Simulation summary

We ran DFT (r2SCAN) on an O atom (bonded to 3 Ga; 3.13 Å from the defect) at an O vacancy (charge 0; the missing O was bonded to 3 Ga; nearest metals Ga at 1.5 Å, Ga at 2.0 Å, Ga at 2.1 Å, In at 3.5 Å and Ga at 3.7 Å) in amorphous In-Ga-O with In:Ga = 1:5 (remark: not checked against measurements; a learned potential made the glass; with the core hole its sign may differ) and found that its initial-state O 1s core-level shift (CLS) from the mean O binding energy in the defect-free film is 0.27 eV and its change in the atom's initial-state O 1s binding energy on introducing the defect is 0.22 eV.